First-principles data

Calculations on AgYSn2 in P4/mmm, No. 123 with DFT-PBEsol (remark: without LO-TO splitting) yield a highest zone-center phonon of 192 cm⁻¹.